Computed values

a single Ru adatom at an A step (with a square microfacet), with Sb in every third site of its edge, of Ru(0001) by r2SCAN+rVV10 (remark: this method missed its lab check on barriers; the adatom is metastable, as it's lower once it enters or rearranges the surface; the program warned about an electronic state; functionals disagree on its spin; the slab's magnetism may be an artefact; the added element's arrangement is assumed) -> migration barrier on the upper terrace, by hopping 0.467 eV, Ehrlich–Schwoebel barrier for hopping (step-descent saddle energy minus terrace saddle energy) 0.522 eV, step-edge (Ehrlich–Schwoebel) barrier for interlayer exchange, descent saddle minus terrace saddle 0.124 eV
AlRu (space group Pm3̄m), free-standing (100) nanofilm (thickness 1.04 nm), 7 atomic layers, Al-terminated on both sides, ordered H adlayer of 5.6 atoms/nm² on the top surface by PBEsol on rescaled r2SCAN geometries (remark: this method missed its lab check on elements' work functions) -> mean work function φ (upper and lower surfaces) 4.25 eV
NTa₂ (space group P3̄m1), random distribution of Al on the Ta sublattice, 12.1 defects per 100 lattice sites, i.e. 18% of the Ta sublattice by r2SCAN on PBEsol geometries -> approximate relative contribution of tantalum to the PDOS at EF 93 %, approximate relative contribution of nitrogen to the PDOS at EF 7 %, approximate relative contribution of aluminum to the PDOS at EF 0.0 %
gaseous ReOBr⁺, quartet, cation of: bromooxorhenium by ωB97M-V//ωB97X-D3(BJ) (remark: the doublet is spin-contaminated, so the true gap may differ much) -> electronic energy of the doublet relative to the quartet 0.28 eV
amorphous 2:3:1 indium-gallium-zinc oxide, O atom (bonded to 1 In, 1 Ga and 1 Zn; 2.84 Å from the defect) at an O vacancy (charge 0; the missing O was bonded to 1 In and 2 Ga; nearest metals Ga at 1.4 Å, Ga at 1.7 Å, In at 2.3 Å, Ga at 3.5 Å and Zn at 3.6 Å) by r²SCAN (remark: such values missed their lab check; a learned potential made the glass) -> nuclear quadrupole coupling constant C_Q of ¹⁷O 2.98 MHz, EFG asymmetry parameter η 0.74
adsorbed W cluster of 3 atoms on alpha-cristobalite SiO₂ (101) having 4.9 NH₂ sites per nm², lowest-energy structure found, unreacted with the surface by rev-vdW-DF2 (remark: the same calculation in r2SCAN+rVV10 missed its lab check; may include a change of the surface itself; rests on an intact structure that is metastable against reacting with the surface; the surface is metastable, as it has a lower form) -> island binding energy per atom with respect to well-separated adatoms (> 0 if bound) 3.13 eV, binding energy of one atom to the rest of the adsorbed cluster, relative to an isolated adatom (positive if bound) 4.78 eV
a 6-atom Nb cluster on monolayer WSe2, lowest form found, unreacted with the surface by GGA-PBEsol (remark: the same calculation in r2SCAN+rVV10 missed its lab check) -> island binding energy per atom with respect to well-separated adatoms (> 0 if bound) 3.00 eV, excess energy per atom relative to the bulk metal 2.46 eV, energy to split into supported clusters of 4 and 2 atoms 5.38 eV, energy to split into supported clusters of 3 and 3 atoms 4.88 eV
one Ru adatom on 0.25 ML S/Cu(111) by GGA-PBEsol (remark: not checked against measurements; a lower route may have been missed; functionals disagree on its spin; the added element's arrangement is assumed) -> lowest hopping diffusion barrier 0.897 eV
InGaZnO₄ (amorphous), Ga atom (bonded to 4 O; 3.91 Å from the defect) at an O vacancy (charge +2; the missing O was bonded to 2 In and 2 Zn; nearest metals Zn at 2.2 Å, In at 2.3 Å, In at 2.4 Å, Zn at 2.5 Å and Zn at 3.4 Å) by r²SCAN (remark: such values missed their lab check; a learned potential made the glass) -> gallium-71 quadrupolar coupling C_Q 19.1 MHz, EFG asymmetry parameter η 0.45
Au (space group Fm-3m), Hf on Au's site at the intrinsic stacking fault on (111) by RPBE on rescaled r2SCAN geometries (VASP) (remark: not checked against measurements) -> segregation energy at the site closest to the fault plane (negative = bound) 0.028 eV, segregation energy at the lowest-energy site near the fault (negative = bound) -0.001 eV
•C≡Si3 defect near the interface of SiO₂ on polar-face 4H-SiC in model 4, 0.8 Å into the 4H-SiC from interface 2, the C face, (000-1), of 4H-SiC against SiO2, total charge 0, reaction: C• + H2 → C-H + H by RPBE (remark: one path at one site in one model; the reactants have a lower arrangement; the products have a lower arrangement; the same calculation in HSE06 missed its lab check) -> reaction energy ΔEr (EFS − EIS) -0.35 eV
Al (space group Fm3̄m), unsupported nanowire of diameter 0.95 nm with its axis along [111], made, periodic cell of 31 atoms, current parallel to the wire at 300 K, weighted by atomic-sphere projections by r²SCAN -> proportion of the total ballistic conductance G_bal on atoms with reduced coordination 77.0 %
the gas-phase dissociative ionization e⁻ + MoCpMe(CO)3 → MoCpMe(CO)2 + CO⁺ + 2 e⁻ by B2GP-PLYP-D3(BJ)//ωB97X-D3(BJ) (remark: not checked against measurements) -> thermochemical reaction threshold ΔE(0 K) 15.74 eV
H/GaN(0001), with the reaction site excluded from the H coverage, reaction OH* + H* → H2O(g) (recombinative desorption) at two neighbouring top atoms (Ga-OH and Ga-H), three-quarters of the surface atoms H-terminated, A = 1.05 nm² per cell by transition-state theory on ωB97M-V//r2SCAN+rVV10 (remark: r2SCAN+rVV10 missed its lab check on barriers; the products lie above the transition state) -> log10 of the rate constant in s⁻¹ at 700 °C 3.3, log10 of the rate constant in s⁻¹ at 900 °C 4.9, log10 of the rate constant in s⁻¹ at 1100 °C 6.1
H-adsorbed InP(110) (θ = 5.4 H/nm², initially adsorbate-free surface), reaction 1/2 H2(g) → H(surface), 1.47 nm² supercell by HSE06//r2SCAN+rVV10 (remark: r2SCAN+rVV10 missed its lab check on metals) -> mean reaction energy between zero coverage and this coverage -0.21 eV, average reaction energy from 4.1 per nm² to this coverage -0.23 eV
ring opening of Si(OH)₂O(SiH₂O)₂ (a cluster model for strained SiO₂) by H₃PO₄ in water at the Si–O bond of Si(OH)₂-O, associative pathway, 3 additional explicit waters, etchant concentration 1 mol/L by PBE0-D3(BJ)/SMD//B3LYP-D4 (remark: this method missed its lab check) -> G_rel of the product complex (25 °C, reference: infinitely separated reactants) 1.8 kJ/mol
fluorinated α-Al₂O₃(0001), θ(F) = 15.3 nm⁻², reaction Al* + 3 F* + CO(g) → Al vacancy + AlF3(CO)(g) at a top Al atom (originally bonded to 3 O and 3 F), 1.37 nm² supercell by rev-vdW-DF2//r2SCAN+rVV10 (remark: not checked against measurements) -> overall reaction energy per atom removed 3.37 eV
AlF(ads) on CoAl(110), mixed Al–Co termination, supercell area of 0.91 nm² by RPBE//rev-vdW-DF2 (remark: not checked against measurements; the surface itself rearranges) -> average adsorption energy per adsorbate at a coverage of 15.4 nm⁻² (negative if bound) -1.47 eV
DMATMS adsorbed on the bare Pt(111) surface, molecular adsorbate, areal density 0.94 nm⁻² by vdW-DF2 (remark: the same calculation in r2SCAN+rVV10 missed its lab check) -> adsorption energy (negative if bound) -0.89 eV
surface reaction CH₃C(CH)CH₂_ads → CH₃C(CH)CH_ads + H_ads on single-crystal Mo(110) by harmonic transition-state theory on r2SCAN+rVV10//rev-vdW-DF2 (remark: the same calculation in rev-vdW-DF2 missed its lab check on barriers) -> log10(k1/s⁻¹), forward step, T = 200 °C 10.2, log10(k1/s⁻¹), forward step, T = 300 °C 10.8, log10(k1/s⁻¹), forward step, T = 400 °C 11.2, log10(k_rev/s⁻¹) at 300 °C, per site at unit coverages 4.9
ordered Hf₀.₅Zr₀.₅O₂ (space group Pc), oxygen vacancy, polar orthorhombic phase, Hf and Zr in alternate (001) planes, charge +1, spin 1/2, on the O site with 1 Hf and 2 Zr at a mean 2.11 Å, about C1 symmetry, nucleus: Zr with 6 O at 2.01 to 2.25 Å, 3.94 Å from the atom with the most spin by r2SCAN on HSE06 geometries (remark: the isotropic part is numerically unsure by about 3 MHz; the isotropic part lacks core polarization; in a test radical the isotropic part was over 25% off the all-electron value) -> ⁹¹Zr isotropic hyperfine coupling constant -27.8 MHz
gaseous SiF(OMe)2, name: fluorodimethoxosilicon by ωB97M-V without VV10//ωB97X-D3(BJ) -> dipole moment 2.39 D
InP (F-43m) with S replacing 3.12% of the P atoms (6.1×10²⁰ cm⁻³), non-SOC calculation, ordered array of charge-neutral dopants, undoped r2SCAN+rVV10 cell parameters by HSE06 on r2SCAN geometries (remark: this method missed its lab check; the Fermi level is uncertain; the sampled k-points may miss some valleys) -> εF − εv 2.357 eV, doping-induced increase in optical bandgap 1.069 eV
ABC-type thermal ALD of Al₃Ta (A = TaF₅, B = Al(N(CH₃)₂)3, C = H₂) on Al₃Ta(110) with Al termination, doses: 10 Pa for 2 s then 100 Pa for 10 s then 100 Pa for 10 s, with 5 s purges by a mean-field microkinetic model on r2SCAN+rVV10//rev-vdW-DF2 (worse than guessing on published processes) (remark: this model missed its lab check; saturation is unsure, as dense layers rebuild the surface; self-limited growth, off the film's composition, with solid TaC favoured; not yet steady) -> net number of Al atoms deposited per unit area per cycle at 200 °C 0.00 atoms/nm², net number of Ta atoms deposited per unit area per cycle at 200 °C 0.32 atoms/nm²
wurtzite-structure AlN containing 8.33 at.% lithium and 8.33 at.% phosphorus relative to total cations, stress-free, Al₄₀Li₄P₄N₄₈ SQS supercell, one configuration by r²SCAN (remark: the same calculation in r2SCAN+rVV10 missed its lab check) -> high-frequency dielectric constant perpendicular to the c axis 4.29, high-frequency dielectric constant parallel to the c axis 4.52
clean TiN(100) surface, reaction [C2F3O2]* + Ru(tmm)(CO)3 → [C2F3O2]Ru(tmm)(CO)2* + CO (Ru(tmm)(CO)3 = tricarbonyl(trimethylenemethane)ruthenium) at a full inhibitor layer of CF3COOH (bound by CF3COOH → C2O2F3* + ½ H2; 5.6 per nm²), less one molecule per cell,, lateral cell area 1.78 nm², under 10 Pa of gas by transition-state theory on optB88-vdW//r2SCAN+rVV10 (remark: not checked against measurements; from a constrained structure, not a true saddle; its electronic state is in doubt; the final products' energy is unknown; with estimated vibrations) -> log10(r_net / s⁻¹) per site at 150 °C, competing reactions neglected -56.6, log10(r_net / s⁻¹) per site at 250 °C, competing reactions neglected -46.2, log10(r_net / s⁻¹) per site at 350 °C, competing reactions neglected -39.1
La4CoCd (space group F-43m), r2SCAN structure by LAK -> Fermi velocity averaged over the Fermi surface 1.88 ×10⁵ m/s
a free-standing (101) film of 4 cation layers cut from polar orthorhombic (Pca21) HfO2, polar axis c, 1×2 cell, with 1 × (O²⁻ added on the positive face and O²⁻ taken off on the negative face) per 73 Å² cell by HSE06 on r2SCAN+rVV10 geometries (remark: not checked against measurements; it may have no barrier to the lower form; only metastable; the k-mesh can miss a band edge) -> IE (positive polar face) 6.87 eV, ionisation energy at the polarisation's negative face 6.90 eV, electron affinity χ of the positively poled surface 2.57 eV, χ (P⁻ surface) 2.60 eV, calculated Eg (counting any surface states) 4.30 eV
amorphous SiO₂ with an amorphous Y₂O₃ overlayer, O atom (bonded to 3 Y at 2.15 to 2.18 Å; 5.2 Å into the amorphous Y2O3 from the interface) in a stack by PBEsol ΔSCF on HSE06 geometries (remark: atoms' shifts narrowly missed their lab check; one small model of the interface) -> oxygen 1s binding energy minus its average over the interior of the amorphous Y₂O₃ layer -0.20 eV, O 1s binding-energy shift in the initial-state approximation, referenced to the mean line inside the amorphous Y₂O₃ layer -0.23 eV, O 1s final-state shift vs. the mean BE inside the a-Y₂O₃ layer 0.03 eV
rutile O₂Ti, oxygen vacancy, charge 0, spin 1, about C1 symmetry, nucleus: O with 3 Ti at 1.87 to 2.03 Å, 2.03 Å from the atom with the most spin, the lower in isotropic coupling's size of 2 such by PBEsol on HSE06 geometries -> isotropic ¹⁷O HFCC 1.84 MHz, ¹⁷O dipolar hyperfine coupling T (A∥ = a_iso + 2T) -0.82 MHz, spin density integrated over the atom's Voronoi cell 0.009 electrons
LaNiSn (space group Pnma), r2SCAN structure, axes b < c < a by r2SCAN with spin–orbit coupling -> ballistic conductance per unit area across the (001) plane 0.260 ×10¹⁵ S/m², ballistic conductance per unit area across the (100) plane 0.360 ×10¹⁵ S/m², ballistic conductance per unit area across the (010) plane 0.344 ×10¹⁵ S/m², ballistic conductance per unit area across the (110) plane 0.340 ×10¹⁵ S/m², ballistic conductance per unit area across the (101) plane 0.320 ×10¹⁵ S/m², ballistic conductance per unit area across the (011) plane 0.315 ×10¹⁵ S/m²
amorphous indium zinc oxide with an atomic In:Zn ratio of 1:2, O atom (bonded to 2 In and 2 Zn; 3.51 Å from the defect) at an O vacancy holding one H (charge +1; as H on metal; the missing O was bonded to 2 In and 2 Zn; nearest metals Zn at 2.0 Å, Zn at 2.1 Å, In at 2.1 Å, In at 2.4 Å and Zn at 3.4 Å) by r²SCAN (remark: not checked against measurements; a learned potential made the glass; without the cell's charged background, about 0.2 eV higher per unit of positive charge; with the core hole its sign may differ) -> O 1s XPS binding energy shift (initial-state approximation) referenced to the mean of all O sites in the defect-free film -0.12 eV, defect-induced initial-state shift in the O 1s binding energy of the same atom 0.18 eV